Q: What does optB88-vdW//rev-vdW-DF2 give for C₂H₄* on Ir(111) (supercell area of 1.03 nm²) (remark: a forced packing, past saturation)?
A: The mean adsorption energy per adsorbate (negative if bound) (7.8 per nm²) is -0.55 eV.

Task: estimate the RPBE on r2SCAN+rVV10 geometries result for one Pt atom on free-standing monolayer 1T-SnS2 with two S vacancies, one in each face and as close as they can be (remark: the same calculation in r2SCAN+rVV10 missed its lab check).
Answer: binding energy (at its deepest site, against the free atom, positive if bound) 5.13 eV, energy relative to the free atom (at the transition state for passing through) -3.76 eV, energy relative to an adatom on the pristine sheet (at its deepest site) -1.21 eV and energy relative to an adatom on the pristine sheet (at the transition state for passing through) 0.16 eV

Q: What does PBEsol on HSE06 geometries give for an oxygen vacancy (V_{O}) in cubic yttrium(III) oxide (Ia-3, cubic) (charge +1, spin 1/2, about C1 symmetry, nucleus: Y with 5 O at 2.21 to 2.31 Å, with the most spin)?
A: The net spin on the atom (in its Voronoi cell) is 0.208 electrons.

Q: What does DFT-HSE06 give for an O vacancy with added S near the interface of amorphous SiO2 on amorphous InGaZnO4 (model 2) (1.2 Å into the amorphous InGaZnO4 from interface 1) (remark: one site in one model; the defect moves or rebonds away from this site; a nearby site is lower; a lower structure may be missing; its depth differs with its charge; not checked against measurements)?
A: The passivation reaction energy (negative if exothermic) exchanging atoms with orthorhombic S8 (Fermi level at mid-gap of amorphous InGaZnO4) is 0.60 eV and the passivation reaction energy (negative if exothermic) from H2S, releasing H2 (Fermi level at mid-gap of amorphous InGaZnO4) is 1.03 eV.